Computed values

ytterbium-doped Hf0.5Zr0.5O2 in the polar Pca2_1 phase, Yb on 6.25% of cation sites with compensating V_O on 1.56% of O sites, σ = 0, one Hf15Zr15Yb2O63 SQS supercell, coherent polarization reversal with polar/spacer layer exchange by HSE06 on r2SCAN+rVV10 geometries (remark: 4f levels left out) -> computed band-gap energy (at the transition state) 5.3 eV
tetragonal (P42/nmc) ZrO2:Gd with Gd at a cation-site fraction of 12.5% and compensating V_O at an O-site fraction of 3.12%, 0% biaxial strain relative to the polar phase's (001) plane, lowest-energy orientation for this phase, one Zr28Gd4O62 SQS cell by HSE06 on r2SCAN+rVV10 geometries (remark: not checked against measurements; the tetragonal cell is distorted, and is tetragonal only on average; 4f levels left out) -> computed band-gap energy (counting any defect levels) 5.5 eV
zinc-blende Al0.83Sc0.17N with charge-compensating vacancies on 4.17% of the cation sublattice and 4.17% of the N sublattice, no applied stress, one SQS realization with cell contents Al38Sc8N46 by HSE06 on r2SCAN+rVV10 geometries (remark: this method missed its lab check) -> computed band-gap energy (counting any defect levels) 1.9 eV
indium-doped HfO2 in the polar Pca2_1 phase, In on 6.25% of cation sites with compensating V_O on 1.56% of O sites, (001) film, +2% biaxial strain, one Hf30In2O63 SQS by r2SCAN+rVV10 (remark: not checked against measurements) -> computed band-gap energy (counting any defect levels) 3.9 eV
scandium-doped Hf0.75Zr0.25O2 in the polar Pca2_1 phase, Sc on 6.25% of cation sites with compensating V_O on 1.56% of O sites, no applied stress, one SQS realization with cell contents Hf23Zr7Sc2O63 by HSE (remark: not checked against measurements) -> computed band-gap energy (counting any defect levels) 5.2 eV
180° (100) wall between ferroelectric domains of Pca21 orthorhombic Hf0.5Zr0.5O2, with the tetragonal pattern kept and the polar layers shifted by half a cell, cations ordered in planes that alternate along c by r2SCAN+rVV10 (remark: not checked against measurements) -> computed band-gap energy (of a single domain, on the supercell's k-mesh) 4.5 eV, computed band-gap energy (with the walls, on the supercell's k-mesh) 4.5 eV, valence band maximum relative to that of a single domain 0.00 eV, E_c − E_c(single domain) -0.02 eV
monoclinic HfO2, space group P21/c, with Gd on 12.5% and Ta on 12.5% of cation sites, no applied stress, one SQS realization with cell contents Hf24Gd4Ta4O64 by r²SCAN (remark: not checked against measurements; 4f levels left out) -> computed band-gap energy (counting any defect levels) 3.9 eV
polar o-HfO2 with 3.12% of the cations replaced by C, σ = 0, one Hf31CO64 SQS supercell, coherent polarization reversal with polar/spacer layer exchange by HSE06 on r2SCAN+rVV10 geometries -> computed band-gap energy (at the transition state) 5.8 eV
monoclinic ZrO2, space group P21/c, with Ga on 6.25% and V on 6.25% of cation sites, no applied stress, one SQS realization with cell contents Zr28Ga2V2O64 by DFT-LDA (remark: not checked against measurements) -> computed band-gap energy (counting any defect levels) 2.0 eV
tetragonal (P42/nmc) ZrO2:Be with Be at a cation-site fraction of 3.12% and compensating V_O at an O-site fraction of 1.56%, +2% biaxial strain relative to the polar phase's (111) plane, lowest-energy orientation for this phase, one Zr31BeO63 SQS cell by HSE06 on r2SCAN+rVV10 geometries (remark: not checked against measurements; the tetragonal cell is distorted, and is tetragonal only on average) -> computed band-gap energy (counting any defect levels) 5.5 eV
anatase cell of 16 TiO2 units with 1 of its titanium atoms replaced by hafnium, P-4m2 structure at its equilibrium lattice parameters by HSE06 on r2SCAN+rVV10 geometries (remark: not checked against measurements) -> computed band-gap energy 3.7 eV
non-polar orthorhombic (Pbcn) HfO2 with Al on 6.25% of the cation sites and compensating vacancies on 1.56% of the O sites, clamped to the polar phase's (001) plane at -3% biaxial strain, in its own lowest orientation, one quasi-random Hf30Al2O63 cell by HSE06 on r2SCAN+rVV10 geometries (remark: not checked against measurements) -> computed band-gap energy (counting any defect levels) 5.5 eV